We ran MACE-MPA-0 (machine-learned potential) on CuRhAl2 (P4/mmm) and found that its mean atomic volume is 13.3 Å³ per atom.
When NbW (Pm-3m) is calculated with LDA, the mean atomic volume is 16.2 Å³ per atom.